DFT results

| Compound | Space group | Theory | Electrons per atom (filled shells, Bi 6s) | Band centre from the valence band top (filled shells, Bi 6s) [eV] | Electrons per atom (filled shells, Bi 6p) | Band centre from the valence band top (filled shells, Bi 6p) [eV] | Electrons per atom (filled shells, H 1s) | Band centre from the valence band top (filled shells, H 1s) [eV] |
|---|---|---|---|---|---|---|---|---|
| Bi(SO$_4$)(OH) | P2$_1$/c | r2SCAN meta-GGA | 1.9 | -8.05 | 1.2 | -4.49 | 0.3 | -5.63 |